Calculations on the (110) surface of Cr3Si4 [I4/mmm] (10.7 Å film) with HSE06 hybrid DFT yield an E_vac − E_F of 4.34 eV.